DFT results

Task: estimate the PET-MAD-S 1.6 (machine-learned potential) result for ordered In0.5Ga0.5P (space group P3m1).
Answer: bulk modulus B 71 GPa